Computed values

formula & space group & system & functional & E_form [eV/atom] & measured \\
\hline
monoclinic HfGeTe3 & P2_1/m & - & r2SCAN+rVV10 & -0.59 & - \\
tetragonal LaNi2B2C2 & I4/mmm & - & DFT-PBE & -0.23 & - \\
BaPdBi2 & P4/nmm & - & DFT-r2SCAN & -0.67 & - \\
tetragonal Y2ZnGe2 & P4/mbm & - & DFT-r2SCAN & -0.80 & - \\
tetragonal Na3O(CN) & P4mm & - & HSE06+D3 & -0.77 & - \\
antifluorite Rb2O & - & - & rev-vdW-DF2 & -1.07 & formation enthalpy -78.9 kcal/mol (marked doubtful in source) \\
BaSr2Cd3Sb4 & I-42d & - & r2SCAN+rVV10 & -0.75 & - \\
orthorhombic AgPO3 & C222_1 & spin-restricted & r2SCAN+rVV10 & -1.69 & - \\
B4N3F3 & P-62m & - & r2SCAN+rVV10 & -2.03 & - \\
orthorhombic K3BiO4 & Pmn2_1 & - & r2SCAN+rVV10 & -1.41 & - \\
orthorhombic K3AgGe4 & Pmmn & - & DFT-r2SCAN & -0.24 & - \\
tetragonal Ga4Al6Sn & I4/mmm & - & DFT-PBE & 0.04 & - \\